Simulation summary

Calculations on a free-standing 0.44 nm diameter [110] nanowire of Ta (Im-3m) (4 atoms per repeat, 300 K, current along the wire) with PBEsol on rescaled r²SCAN geometries (remark: not checked against measurements; run without spin, though it may be magnetic) yield a conductance in the ballistic limit of 3.94 G₀, a ballistic conductance normalised to cross-sectional area of 2.01 ×10¹⁵ S/m², a ballistic conductance per unit area relative to bulk of 1.12 and a σ/σ_bulk in the constant relaxation time approximation with τ = τ_bulk of 0.983.
With PBEsol on rescaled r²SCAN geometries, we obtain for a free-standing wire, 0.57 nm across and running along [111], of RuAl (#221) (longitudinal transport at 300 K, one 10-atom Al₅Ru₅ unit per period) (remark: not checked against measurements) a conductance in the ballistic limit of 2.30 G₀, a ballistic conductance normalised to cross-sectional area of 0.697 ×10¹⁵ S/m², a ballistic conductance per unit area relative to bulk of 0.500, a σ/σ_bulk in the constant relaxation time approximation with τ = τ_bulk of 0.213 and a majority-spin fraction of the ballistic conductance of 49 %.
Calculations on a free-standing wire, 1.68 nm across and running along [111], of Al₃Sc (#221) (longitudinal transport at 300 K, one 92-atom Al₆₉Sc₂₃ unit per period) with RPBE on rescaled r²SCAN geometries (remark: not checked against measurements; the k-mesh may miscount a channel) yield a ballistic conductance G_b with E_F shifted by -0.2 eV of 6.29 G₀, a ballistic conductance G_b with E_F shifted by -0.1 eV of 5.79 G₀, a ballistic conductance G_b with E_F shifted by +0.1 eV of 5.30 G₀ and a ballistic conductance G_b with E_F shifted by +0.2 eV of 5.65 G₀.
With DFT (PBEsol), we obtain for a free-standing wire, 0.73 nm across and running along [100], of Co (#225) (temperature 300 K, axial current flow, 14 atoms in the 1D unit cell) (remark: not checked against measurements) a ballistic conductance G_b with E_F shifted by -0.2 eV of 7.54 G₀, a ballistic conductance G_b with E_F shifted by -0.1 eV of 6.34 G₀, a ballistic conductance G_b with E_F shifted by +0.1 eV of 5.55 G₀ and a ballistic conductance G_b with E_F shifted by +0.2 eV of 5.80 G₀.
Calculations on a free-standing wire, 0.42 nm across and running along [111], of CoAl (#221) (longitudinal transport at 300 K, one 6-atom Al₃Co₃ unit per period) with RPBE on rescaled PBEsol geometries (remark: not checked against measurements) yield a ballistic conductance G_b with E_F shifted by -0.2 eV of 2.59 G₀, a ballistic conductance G_b with E_F shifted by -0.1 eV of 3.34 G₀, a ballistic conductance G_b with E_F shifted by +0.1 eV of 3.47 G₀ and a ballistic conductance G_b with E_F shifted by +0.2 eV of 3.10 G₀.
Calculations on a free-standing 0.65 nm diameter [110] nanowire of TaP (I41md) (10 atoms per repeat, as Ta5P5, 300 K, current along the wire) with r2SCAN meta-GGA (remark: not checked against measurements; partly reconstructed from the ideal cut) yield a ballistic conductance G_b with E_F shifted by -0.2 eV of 3.96 G₀, a ballistic conductance G_b with E_F shifted by -0.1 eV of 3.94 G₀, a ballistic conductance G_b with E_F shifted by +0.1 eV of 2.73 G₀ and a ballistic conductance G_b with E_F shifted by +0.2 eV of 2.53 G₀.
Calculations on a free-standing wire, 0.75 nm across and running along [010], of RhSi (#62) (longitudinal transport at 300 K, one 10-atom Rh₅Si₅ unit per period) with RPBE on rescaled r²SCAN geometries (remark: not checked against measurements; functionals differ widely on its moments; its moments gain little, and may vanish with more k-points) yield a conductance in the ballistic limit of 3.84 G₀, a ballistic conductance normalised to cross-sectional area of 0.659 ×10¹⁵ S/m², a ballistic conductance per unit area relative to bulk of 1.80 and a σ/σ_bulk in the constant relaxation time approximation with τ = τ_bulk of 1.24.
With r²SCAN on rescaled PBEsol geometries, we obtain for a free-standing 1.72 nm diameter [110] nanowire of Pt (Fm-3m) (43 atoms per repeat, 300 K, current along the wire) (remark: not checked against measurements; the k-mesh may miscount a channel) a ballistic conductance G_b with E_F shifted by -0.2 eV of 39.8 G₀, a ballistic conductance G_b with E_F shifted by -0.1 eV of 41.5 G₀, a ballistic conductance G_b with E_F shifted by +0.1 eV of 38.6 G₀ and a ballistic conductance G_b with E_F shifted by +0.2 eV of 34.6 G₀.
With r2SCAN meta-GGA, we obtain for a free-standing wire, 0.55 nm across and running along [001], of TiSi (#62) (longitudinal transport at 300 K, one 8-atom Ti₄Si₄ unit per period) (remark: not checked against measurements; magnetic here, unlike the bulk, perhaps spuriously; very sensitive to the Fermi level) a ballistic conductance G_b with E_F shifted by -0.2 eV of 0.503 G₀, a ballistic conductance G_b with E_F shifted by -0.1 eV of 0.617 G₀, a ballistic conductance G_b with E_F shifted by +0.1 eV of 1.29 G₀ and a ballistic conductance G_b with E_F shifted by +0.2 eV of 1.80 G₀.
Calculations on a free-standing wire, 1.21 nm across and running along [100], of TiSi₂ (#70) (a < b < c setting, 39 atoms per wire unit cell, composition Ti₁₃Si₂₆, T = 300 K, transport along the wire axis) with r2SCAN meta-GGA (remark: not checked against measurements; partly reconstructed from the ideal cut) yield a conductance in the ballistic limit of 5.07 G₀, a ballistic conductance normalised to cross-sectional area of 0.344 ×10¹⁵ S/m², a ballistic conductance per unit area relative to bulk of 0.514 and a σ/σ_bulk in the constant relaxation time approximation with τ = τ_bulk of 0.193.
With RPBE on rescaled r²SCAN geometries, we obtain for a free-standing wire, 0.83 nm across and running along [100], of TiN (#225) (longitudinal transport at 300 K, one 24-atom Ti₁₂N₁₂ unit per period) (remark: not checked against measurements) a ballistic conductance G_b with E_F shifted by -0.2 eV of 6.52 G₀, a ballistic conductance G_b with E_F shifted by -0.1 eV of 7.46 G₀, a ballistic conductance G_b with E_F shifted by +0.1 eV of 7.99 G₀ and a ballistic conductance G_b with E_F shifted by +0.2 eV of 7.98 G₀.
With PBEsol + non-self-consistent spin-orbit coupling on rescaled r²SCAN geometries, we obtain for a free-standing 0.76 nm diameter [100] nanowire of W (Im-3m) (9 atoms per repeat, 300 K, current along the wire) (remark: not checked against measurements) a conductance in the ballistic limit of 11.3 G₀, a ballistic conductance normalised to cross-sectional area of 1.96 ×10¹⁵ S/m², a ballistic conductance per unit area relative to bulk of 2.20 and a σ/σ_bulk in the constant relaxation time approximation with τ = τ_bulk of 1.63.